Computed values

transition-state theory on ωB97M-V//r2SCAN+rVV10 predicts that the reaction [C4H9S]* + Y(MeCp)3 → MeCp* + [C4H9S]Y(MeCp)2 (Y(MeCp)3 = tris(methylcyclopentadienyl)yttrium) at a full inhibitor layer of butanethiol (bound by BuSH + OH* → C4H9S* + H2O; 3.3 per nm²) on amorphous HfO2 film surface with an areal OH density of 6.7/nm² (1.19 nm² cell, gas at 10 Pa) (remark: not checked against measurements; in the adsorbed product the ligand only bridges to the surface; one patch of a glass that a learned potential made; with estimated vibrations) has an Ea for desorption of the gaseous product (Arrhenius, 250 °C) of 1.69 eV and a decadic logarithm of the rate constant for release of the gaseous product from the surface in s⁻¹ at 250 °C of 5.0.